DFT results

Q: What does an optimally tuned hybrid (PBE-based) give for stannite-type CuZn2InS4?
A: The tuned share of exact exchange at short range is 26.5 % and the spread of the Wannier function that it's tuned on is 0.67 Å².

Q: What does r²SCAN+rVV10 give for Na6MgO4 [No. 186]?
A: The energy of formation is -1.67 eV per atom.

Task: estimate the the study of adsorption in HSE06 (starting from r²SCAN's structures) result for the (001) InAsTe3 surface [No. 8] (slab: large) (remark: on one of two sides that nearly tie; at this coverage).
Answer: adsorption energy of H by HSE06 -0.21 eV

Task: estimate the r²SCAN+rVV10 result for Cu2SnSeS2 [No. 9].
Answer: bulk modulus 74 GPa

Task: estimate the r2SCAN meta-GGA result for ScPtSi [Pnma].
Answer: shear modulus 68 GPa and Young's modulus 178 GPa

Q: What does r2SCAN meta-GGA give for NdNi2Sb2 [P4/nmm]?
A: The density is 8.49 g/cm³, the energy above competing phases is -1 meV/atom and the states at Fermi level is 0.41 per eV per atom.

Q: What does r²SCAN0 give for Mg31MnO32 [No. 221]?
A: The calculated band gap is 6.05 eV.

Task: estimate the r²SCAN+rVV10 result for Ca2Pd2Al [No. 15].
Answer: volume 21.4 Å³ per atom

Q: What does r2SCAN meta-GGA give for the (30-1) surface of Mg2Ge2As3P [C2]?
A: The adsorption energy of whole H2 in r2SCAN is -0.11 eV.

Task: estimate the DD-r²SCANH with spin-orbit coupling result for ordered Mg0.6Hg0.4Se [No. 119].
Answer: calculated band gap 1.69 eV

Task: estimate the r2SCAN meta-GGA result for the (111) Sr2PbO4 surface [No. 55].
Answer: surface energy 0.81 J/m²

Task: estimate the r2SCAN meta-GGA result for Zr2TiAl [No. 225].
Answer: bulk modulus 104 GPa